{"compound": "TiSn2Se6", "space_group": "C2/m", "system": "sheet, 2 layers", "method": "r²SCAN+D3(BJ)", "CBM depth below vacuum [eV]": 5.72}
{"compound": "KScRu2O6", "space_group": "Imm2, no. 44", "system": "Bi-for-Ru substitution (Bi_Ru), 1 in 6", "method": "HSE06", "remark": "doubtful: the average over energy may be far from the value at the Fermi level itself, and can even change the other way", "N(E) within ~0.4 eV of EF [states/eV per atom]": 0.068, "DOS spin polarization near EF [%]": -91.51}
{"compound": "ScTi4Rh5(110)", "space_group": "P4/mmm, no. 123", "system": "8.4 Å film", "method": "HSE12s", "N(E) within ~0.2 eV of EF [states/eV per atom]": 0.454}
{"compound": "Rh2ZnIn2", "space_group": "P4/mbm, no. 127", "system": "neutral antisite Zn on the In sublattice (Zn_In), 30-atom cell", "method": "mBEEF", "N(E) within ~0.4 eV of EF [states/eV per atom]": 0.378}
{"compound": "Pt4S2Se5Te", "space_group": "P3m1", "system": "neutral Pt vacancy (site 3 of 4), 36-atom cell", "method": "HSE12", "N(E) within ~0.4 eV of EF [states/eV per atom]": 0.221}
{"compound": "ordered InP0.75As0.25", "space_group": "P3m1, no. 156", "method": "r²SCAN+D3(BJ)-ATM", "calculated band gap Eg [eV]": 0.81}
{"compound": "ScCu5Sn2", "space_group": "P4/mmm, no. 123", "system": "Nb-for-Sc substitution (Nb_Sc), 1 in 4", "method": "HSE06", "N(E) within ~0.4 eV of EF [states/eV per atom]": 0.236}
{"compound": "Ti3RhCo4Ir4", "space_group": "P2/m, no. 10", "method": "r²SCAN", "remark": "doubtful: two programs disagree under PBEsol", "magnetic moment per atom [μB per atom]": 0.58}
{"compound": "Mn6GeGa", "space_group": "Amm2, no. 38", "method": "PBEsol", "formation enthalpy [eV atom⁻¹]": -0.05}
{"compound": "TaRuSi", "space_group": "Pnma", "method": "PBEsol", "N(E) within ~0.4 eV of EF [states/eV per atom]": 0.602}
{"compound": "Cd5Zn2Se3Te4", "space_group": "P1, no. 1", "system": "neutral Te-site vacancy (V_Te) (site 1 of 4), 28-atom cell, from the pure elements", "method": "PBEsol", "energy of formation [eV]": 2.55}
{"compound": "CeAl", "system": "(110)-cut slab, about 9 Å thick, with La for the outermost Ce", "method": "rVV10", "work function [eV]": 2.94}